antiperovskite Sc3InC [Pm-3m] by r²SCAN -> real relative permittivity (n² − k²) at 633 nm 14, Im(ε) at 633 nm 13
Tl2CeU2S6 [C2/m, #12] by r2SCAN+rVV10 -> plasma energy ħω_p 0.56 eV, square root of the mean-square Fermi velocity 1.22 ×10⁵ m/s, figure of merit ρ0λ 210 ×10⁻¹⁶ Ω m², ωp,min 0.22 eV, ħω_p (max) 0.88 eV, best-axis ρλ 92.2 ×10⁻¹⁶ Ω m²
Ca2YCu2 [P4/mbm, #127] by r²SCAN -> L* value 82, CIELAB a* (+ red, − green) -1, CIELAB b* (+ yellow, − blue) 7, CIELAB chroma 7
Y2Ir2In [Immm] by r²SCAN -> L* value 72, CIELAB a* (+ red, − green) 6, CIELAB b* (+ yellow, − blue) -3, CIELAB chroma 7
Na3AlV2O8 [P-3m1, #164] by r²SCAN -> valence-band separation Ev1 − Ev2 0.07 eV
C12H20N2O5 [P-1, #2] by r2SCAN+rVV10 shifted to the HSE06 gap -> theoretical onset energy in excess of the band gap Eg 0.03 eV, direct-transition absorption onset at α = 10 × 10⁴ cm⁻¹ 2.98 eV, direct contribution to the absorption coefficient at 589 nm 0.00 per μm, ideal solar cell efficiency η (thickness L = 0.5 μm, direct absorption) 13.9 %
Ba2LaReO6 [Fm-3m, #225] by r²SCAN -> magnetic moment 0.20 Bohr magnetons per atom
NiAgBi2 [P-3m1] by r²SCAN -> bare intraband plasma frequency ħω_p 5.37 eV, lowest unscreened intraband plasma energy over electric-field directions 3.90 eV, lowest plasmon energy 14.17 eV, LSPR quality factor −ε′/ε″ (λ = 633 nm) 0.36, αs (opaque sample) 34 %, light transmittance τv of a 10 nm layer 20 %